When an O atom (in C4H12NO3Si; bonded to O and C) of the adsorbed product of the step O-SiMe2(NMe2)* + O3 → O-SiMe(NMe2)(OOOMe)* (earlier: SiMe2(NMe2)2 binds at O-H and loses NMe2 as HNMe2) on α-cristobalite SiO2(101) with 4.9 single silanols per nm² (coverage 0.61 per nm²) is calculated with HSE06 ΔSCF on r²SCAN+rVV10 geometries (remark: its lab check passed, but had no case like this; the product may have lower forms; less sure, as electrons probably drifted into a level that the hole pulls down), the O 1s core ionization energy (relative to the vacuum level of the surface with no adsorbate, calibrated using one experimental peak) is 539.56 eV and the ΔBE(O 1s) vs. the substrate peak is 1.61 eV.

We ran HSE06 ΔSCF on r²SCAN+rVV10 geometries on a surface O atom (bonded to H and Zn; accepting an H bond from O; 0.6 Å above the adsorbate-free surface's top heavy atom) beside reacted B2H6 (rearranged) on (0001) face of wurtzite-structure ZnO after hydroxylation, carrying 5.6 OH bridges per nm² (coverage 0.92 per nm²) (remark: its lab check passed, but had no case like this; the slab has an unscreened polarization field; the slab's own field lowers the top's lines by roughly 0.2 eV against the substrate's; other products may be lower) and found that its O 1s core ionization energy (relative to the vacuum level of the surface with no adsorbate, calibrated using one experimental peak) is 534.29 eV and its ΔBE(O 1s) vs. the substrate peak is 1.17 eV.

When an O atom (in ClOS; bonded to S, and to Si of the surface) of reacted SOCl2 (split into ClOS (on Si) and Cl (on Si)) on H-capped Si(111) with H bonded 1:1 to the top-layer Si atoms (coverage 0.87 per nm²) is calculated with HSE06 ΔSCF on r²SCAN+rVV10 geometries (remark: its lab check passed, but had no case like this; other products may be lower), the O 1s core ionization energy (relative to the vacuum level of the surface with no adsorbate, calibrated using one experimental peak) is 536.68 eV.

We ran PBEsol ΔSCF on r²SCAN+rVV10 geometries on a surface O atom (bonded to 3 Zr, and to Zn of the adsorbate; 1.2 Å below the adsorbate-free surface's top heavy atom) beside intact adsorbed ZnEt2 on hydroxylated monoclinic ZrO2(-111), with 4.5 bridging OH per nm² (coverage 0.75 per nm²) (remark: its lab check passed, but had no case like this; a bond of the surface opens) and found that its O 1s core ionization energy (relative to the vacuum level of the surface with no adsorbate, calibrated using one experimental peak) is 534.56 eV and its ΔBE(O 1s) vs. the substrate peak is -0.27 eV.

When an O atom (in C2H3O2; bonded to C; accepting 2 H bonds from O) of reacted acetic acid (split into C2H3O2 (on Al) and H (on O)) on AlN(0001) surface with 3/4 of the topmost Al atoms terminated by OH and the remaining 1/4 by H2O (coverage 1.00 per nm²) is calculated with HSE06 ΔSCF on r²SCAN+rVV10 geometries (remark: its lab check passed, but had no case like this; the slab has an unscreened polarization field; the surface is metastable, as it has a lower form; the slab's own field lowers the top's lines by roughly 0.55 eV against the substrate's; other products may be lower), the O 1s core ionization energy (relative to the vacuum level of the surface with no adsorbate, calibrated using one experimental peak) is 537.00 eV.

We ran PBEsol ΔSCF on r²SCAN+rVV10 geometries on a surface O atom (bonded to 3 Al, and to Co of the adsorbate; 0.1 Å below the adsorbate-free surface's top heavy atom) beside the adsorbed product of the step CCTBA → CO* + C11H10Co2O5* (CCTBA dissociates at its Co-C bond) on bare (0001) surface of α-Al2O3 (coverage 0.73 per nm²) (remark: its lab check passed, but had no case like this; the product may have lower forms) and found that its O 1s core ionization energy (relative to the vacuum level of the surface with no adsorbate, calibrated using one experimental peak) is 535.40 eV and its ΔBE(O 1s) vs. the substrate peak is -0.07 eV.

We ran PBEsol ΔSCF on r²SCAN+rVV10 geometries on an O atom (in H2O2Zr; bonded to H and Zr) of the adsorbed product of the step O-H* + O-Zr(OH)3* → (O)2Zr(OH)2* + H2O (earlier: ZrCl4 binds at O-H and loses Cl as HCl, then H2O replaces the grafted group's Cl with OH, releasing HCl (three times)) on hydroxylated m-HfO2(-111) slab with 2.3 singly coordinated and 2.3 bridge-bonded OH groups per nm² of surface (coverage 0.76 per nm²) (remark: its lab check passed, but had no case like this; the product may have lower forms) and found that its O 1s core ionization energy (relative to the vacuum level of the surface with no adsorbate, calibrated using one experimental peak) is 537.00 eV and its ΔBE(O 1s) vs. the substrate peak is 1.65 eV.

When an O atom (bonded to Mo, and to Ga of the surface) of intact adsorbed MoO2Cl2 on clean β-Ga2O3(010) surface (coverage 0.73 per nm²) is calculated with PBEsol ΔSCF on r²SCAN+rVV10 geometries (remark: its lab check passed, but had no case like this; the surface is metastable, as it has a lower form; at best metastable, as a reacted form is lower; less sure, as electrons probably drifted into a level that the hole pulls down), the O 1s core ionization energy (relative to the vacuum level of the surface with no adsorbate, calibrated using one experimental peak) is 536.97 eV and the ΔBE(O 1s) vs. the substrate peak is 0.55 eV.

When an O atom (bonded to C, and to Si of the surface; one of 3 alike) of intact adsorbed W(CO)6 on clean β-Si3N4(0001) surface (coverage 0.67 per nm²) is calculated with HSE06 ΔSCF on r²SCAN+rVV10 geometries (remark: its lab check passed, but had no case like this; the surface is metastable, as it has a lower form), the O 1s core ionization energy (relative to the vacuum level of the surface with no adsorbate, calibrated using one experimental peak) is 537.05 eV.

We ran HSE06 ΔSCF on r²SCAN+rVV10 geometries on a surface O atom (bonded to 2 H and 2 La; donating an H bond to Cl, donating an H bond to O; 0.2 Å above the adsorbate-free surface's top heavy atom) beside intact adsorbed MoO2Cl2 on hydroxylated h-La2O3(0001) with 10.0 OH nm⁻² (coverage 0.83 per nm²) (remark: its lab check passed, but had no case like this; one of several forms of this termination; the surface is metastable, as it has a lower form; partly dissociated, with a bond stretched by over 18%; a bond of the surface opens; a little less sure, as it converged slowly) and found that its O 1s core ionization energy (relative to the vacuum level of the surface with no adsorbate, calibrated using one experimental peak) is 536.11 eV.

We ran HSE06 ΔSCF on r²SCAN+rVV10 geometries on an O atom (bonded to Mo) of intact adsorbed MoOCl4 on hydroxylated anatase TiO2(001) slab with 4.7 terminally bound OH per nm² of surface (coverage 0.78 per nm²) (remark: its lab check passed, but had no case like this; the real surface's full reconstruction is left out; less sure, as electrons probably drifted into a level that the hole pulls down) and found that its O 1s core ionization energy (relative to the vacuum level of the surface with no adsorbate, calibrated using one experimental peak) is 537.69 eV and its ΔBE(O 1s) vs. the substrate peak is 1.93 eV.

When an O atom (in ClMoO2; bonded to Mo) of reacted MoO2Cl2 (split into ClMoO2 (on O and Y) and Cl (on Y)) on Y2O3(111) (bixbyite, hydroxylated, bridging OH: 3.1 nm⁻²) (coverage 0.52 per nm²) is calculated with HSE06 ΔSCF on r²SCAN+rVV10 geometries (remark: its lab check passed, but had no case like this; other products may be lower), the O 1s core ionization energy (relative to the vacuum level of the surface with no adsorbate, calibrated using one experimental peak) is 534.77 eV and the ΔBE(O 1s) vs. the substrate peak is 1.97 eV.